First-principles data

When a complex of substitutional beryllium on the boron site and a hydrogen interstitial defect (Be_B–H_i) in boron nitride (No. 216) (charge -1, spin 1/2, about C3v symmetry, nucleus: N with 3 B at 1.51 to 1.54 Å and 1 Be at 1.68 Å, 1.84 Å from the atom with the most spin, mean of 3 alike) is calculated with r2SCAN on HSE06 geometries (remark: this charge is never the stable one), the C_Q(¹⁴N) is -1.92 MHz and the Voronoi atomic spin population ρ is 0.062 electrons. When the gas-phase AlF3 + In(CH3)3 ligand-exchange product complex before dissociation into Al(CH3)F2 and In(CH3)2F (S = 0) is calculated with ωB97X-D3(BJ), the In-F bond distance (bond that forms during the reaction) is 2.23 Å and the MBO of the In–F bond that forms in the reaction is 0.25. We ran HSE on an O atom (bonded to 1 Si at 1.66 Å, 1 Ga at 1.89 Å and 1 Zn at 1.99 Å; bonded to the added Si; 4.6 Å into the amorphous InGaZnO4 from the interface) at Si on Ga's site with added H (charge +2; 2.6 Å into the amorphous InGaZnO4 from the interface) in a stack of amorphous HfO2/amorphous InGaZnO4 heterostructure (remark: one small model of the interface; includes a wider rearrangement of the stack) and found that its O IAO charge (ground state) is -0.95 e. When gallium vacancy in the vicinity of the interface between a pseudomorphic Al0.25Ga0.75N layer and GaN(0001) (in GaN, 6.2 Å from interface 1 (GaN (0001), Ga face, against Al0.25Ga0.75N), 4 N neighbours) is calculated with HSE (remark: one site in one model; a broken-symmetry spin state), the total spin magnetic moment (q = +1) is 0.00 μB, the R_min(N-N) across the vacancy (charge +1) is 3.59 Å and the Hirshfeld spin moment of the N atom carrying the most spin, charge state +1 is 0.76 μB.